Simulation summary

PBEsol gives ZrN (zirconium nitride) (P6̄m2) an electronic DOS in a window of about ±0.2 eV centered on the Fermi energy of 0.739 states/eV per atom, a Fermi-surface average of vF of 3.203 10⁵ m/s and an energy relative to the rock-salt phase of 405.7 meV/atom. In experiments on Si0.5Ge0.5 (alloy, amorphous), the optical gap is 1.45 eV (film, hydrogenated a-Si,Ge:H, about 50 at.% Ge, glow discharge, Tauc plot). revTPSS predicts that wurtzite Si₀.₅Ge₀.₅ (P6₃mc) has a calculated band gap of 0.35 eV.